DFT results

According to optB88-vdW//r2SCAN+rVV10, the reaction Hf(NEtMe)4 → Hf(NEtMe)3* + NEtMe* (Hf(NEtMe)4 = tetrakis(ethylmethylamido)hafnium) on unpassivated a-Al2O3 slab without adsorbates (1.11 nm² periodic slab model) (remark: r2SCAN+rVV10 missed its lab check on barriers; an unconfirmed saddle; crowded by its periodic images; includes a rearrangement of the surface; one patch of a glass that a learned potential made) has an activation energy Ea referenced to the adsorbed state of 1.12 eV.

At the rev-vdW-DF2//r2SCAN+rVV10 level, the reaction F* + H* → HF (ligand's removal by adsorbed hydrogen; following HF → F* + H*) on Mo(110) clean surface (1.12 nm² simulation cell) (remark: not checked against measurements) shows an E_act of 1.79 eV, a reverse barrier from the adsorbed products of 0.10 eV and a ΔE‡_overall, largest rise from any state to a subsequent one, desorption step included of 2.00 eV.

According to optB88-vdW//r2SCAN+rVV10, the reaction Hthd → thd* + H* (by O-H scission; Hthd = 2,2,6,6-tetramethyl-3,5-heptanedione (enol)) on a-HfO2 (6.7 OH/nm²) (2.39 nm² periodic slab model) (remark: r2SCAN+rVV10 missed its lab check on barriers; a lower path may exist; an unconfirmed saddle; one patch of a glass that a learned potential made; other bonds change too) has an activation energy Ea referenced to the adsorbed state of 0.00 eV and an ETS relative to the separated reactants of -1.72 eV.

According to HSE06-D3(BJ)//r2SCAN+rVV10 with a CCSD(T) cluster correction, the reaction AsH3(g) + Cl* → AsH2* + HCl(g) (exchange with a surface group; the two bonds swap partners) at a surface Ge atom on Ge(111) surface with Cl termination (1.25 nm² simulation cell) (remark: not checked against measurements) has an Ea (relative to the adsorbed state) of 1.66 eV, an ETS relative to separated reactants of 1.51 eV, a reverse barrier from the adsorbed products of 1.89 eV and a ΔE‡_overall, largest rise from any state to a subsequent one, desorption step included of 1.66 eV.

At the r2SCAN+rVV10 level, the reaction N-H* + Ru(EtCp)2 → N-Ru(EtCp)* + EtCpH (Ru(EtCp)2 = bis(ethylcyclopentadienyl)ruthenium) at a full inhibitor layer of HCOOH (bound by HCOOH + NH2* → CHO2* + NH3; 4.3 per nm²), less one molecule per cell, on amorphous Si3N4 with 4.3 NH2 and 4.3 NH per nm² (1.16 nm² cell) (remark: not checked against measurements; an unconfirmed saddle; crowded by its periodic images; its edge-sharing tetrahedra may be unusually reactive; one patch of a glass that a learned potential made; the slab has a lower form) shows an activation energy Ea referenced to the adsorbed state of 2.98 eV.

According to r2SCAN+rVV10, the reaction GeH4(g) + Cl* → H* + GeH3Cl(g) (exchange with a surface group; the two bonds swap partners) at a surface Si atom on chlorine-terminated Si(001)-2×1 surface with one germanium atom just beneath the reaction site (2.36 nm² simulation cell) (remark: not checked against measurements) has an Ea (relative to the adsorbed state) of 1.64 eV, an ETS relative to separated reactants of 1.53 eV, a reverse barrier from the adsorbed products of 1.26 eV and a ΔE‡_overall, largest rise from any state to a subsequent one, desorption step included of 1.64 eV.

At the rev-vdW-DF2//r2SCAN+rVV10 level, the reaction PH* → P* + H* (decomposition of an adsorbed fragment; the group's H moves to a surface Si atom that is two bonds from its site) bridging the two atoms of one dimer (Si and Si) on clean Si(001)-(2×1) apart from the reaction site (2.36 nm² simulation cell) (remark: r2SCAN+rVV10 missed its lab check on barriers; the path was followed in a higher electronic state) shows an E_act of 0.86 eV and a reverse reaction barrier of 0.75 eV.

At the ωB97M-V//r2SCAN+rVV10 level, the reaction O-H* + SiMe3Cl → O-SiMe2Cl* + CH4 (first ligand exchange) on a-SiO2 with 4.1 OH/nm² (1.45 nm² simulation cell) (remark: r2SCAN+rVV10 missed its lab check on barriers; one patch of a glass that a learned potential made) shows an Ea (relative to the adsorbed state) of 2.16 eV, an ETS relative to separated reactants of 1.29 eV, a reverse barrier from the adsorbed products of 3.22 eV and a ΔE‡_overall, largest rise from any state to a subsequent one, desorption step included of 2.16 eV.

At the HSE06-D3(BJ)//r2SCAN+rVV10 level, the reaction MoOCl4 → MoOCl3* + Cl* on amorphous WO3, OH coverage 4.1 nm⁻² (native WOx model) (1.46 nm² periodic slab model) (remark: r2SCAN+rVV10 missed its lab check on barriers; one patch of a glass that a learned potential made) shows an activation energy Ea referenced to the adsorbed state of 0.74 eV and an ETS relative to the separated reactants of -0.39 eV.

At the rev-vdW-DF2 on r2SCAN+rVV10 geometries level, the reaction Si-Si + NH3 → Si-NH2 + H-Si of one molecule with one Si-Si bond in amorphous SiOₓ with x = 1.5 (modelled as Si44O66) (at one 2.33 Å bond picked as typical, with the attacked Si bonded to 3 O and 1 Si, and the leaving Si to 1 O and 3 Si at angles of 104°, 108° and 114° to the bond) (remark: barely checked against measurements; the glass is a bond-switching model; other bonds change too; probably about 0.2 eV too low, to judge by coupled cluster on molecules; the highest of 2 saddles; includes the molecule's move from another atom, where it may react more easily) shows an activation energy relative to the molecule's lowest-energy state next to the bond of 2.60 eV.

At the r2SCAN+rVV10 level, the reaction aniline → C6H6N* + H* (by C-H scission, on the surface's metal atoms) on ruthenium (0001) surface with an ordered (2×2) oxygen adlayer in hcp hollows at 1/4 monolayer coverage (1.01 nm² periodic slab model) (remark: this method missed its lab check on barriers) shows an activation energy Ea referenced to the adsorbed state of 1.07 eV and an ETS relative to the separated reactants of -0.71 eV.

At the rev-vdW-DF2//r2SCAN+rVV10 level, the reaction O-H* + hexyne → O-(hexyne·H)* (hexyne = 3-hexyne) on TiN(111) with a full monolayer of O at the next-layer N lattice sites and 1/3 ML H bonded to O (0.93 nm² periodic slab model) (remark: r2SCAN+rVV10 missed its lab check on barriers; a higher saddle may lie on the way; its electronic state is in doubt) shows an activation energy Ea referenced to the adsorbed state of 0.92 eV and an ETS relative to the separated reactants of 0.12 eV.

According to RPBE//r2SCAN+rVV10, the ligand transfer O* + Hhfac → O-H* + hfac*, which hands hfac to a top Zn atom (originally bonded to 3 O) on clean (10-10)-oriented slab of wurtzite ZnO (in-plane supercell area: 1.34 nm2) (remark: not checked against measurements; a higher saddle may lie on the way; a lower path may exist; the saddle covers only a later part of the step; the saddle may be that of another motion) has a transition-state energy relative to the initial state of the path of 0.12 eV, a transition state energy with respect to the separated reactants of -0.99 eV and an overall energy barrier (largest energy rise from any state to any later state) of 0.48 eV.

According to HSE06-D3(BJ)//r2SCAN+rVV10, the reaction O-H* + SnMe4 → O-SnMe3* + CH4 (first ligand exchange) on a-InGaZnO4 (6.9 OH/nm²) (computational cell spanning 1.16 nm^2) (remark: r2SCAN+rVV10 missed its lab check on barriers; one patch of a glass that a learned potential made) has a forward barrier from the adsorbed state of 1.23 eV, a TS energy relative to isolated reactants of 0.45 eV, a reverse barrier from the adsorbed products of 1.83 eV and an effective activation barrier E_eff (maximum height of any state above any preceding state, desorption included) of 1.23 eV.

According to rev-vdW-DF2//r2SCAN+rVV10, the reaction Cl* + H* → HCl(g) (recombinative desorption) at the two atoms of one dimer (Si-Cl and Si-H) on otherwise clean Si(001)-2×1 with one P atom in the nearest like top site not bonded to the site (2.36 nm² simulation cell) (remark: r2SCAN+rVV10 missed its lab check on barriers; no saddle was found) has an E_act of 2.69 eV.

According to rev-vdW-DF2//r2SCAN+rVV10, the reaction aniline → NHPh* + H* (by N-H scission) on clean W(110) surface (1.13 nm² periodic slab model) (remark: r2SCAN+rVV10 missed its lab check on barriers) has an activation energy Ea referenced to the adsorbed state of 0.89 eV and an ETS relative to the separated reactants of -2.31 eV.